crystal, system, theory, remark, result
H-terminated Si(111) (one H per surface Si atom), "etch step (*Si)2SiI2 → the surface without it + SiI2(g) (SiI2 leaving; once the site has reacted with 1 HI), 1.15 nm² cell", r2SCAN+rVV10, the saddle may be that of another motion, "out-of-plane dipole change per cell at the transition state (relative to the surface before reaction, positive outwards) 0.01 e Å"
"Ge(111), with one H on each top Ge atom", "etch step (*Ge)SiHF2 + HF(g) + H2O(g) → *GeH + H2O(g) + SiHF3(g) (HF breaking the last Si-Ge back bond, with H2O as the proton's relay), 1.25 nm² cell", r2SCAN+rVV10, other bonds change too, "outward dipole difference per cell, μ_final − μ_initial, between the surfaces after and before the step, with any gaseous product desorbed 0.14 e Å"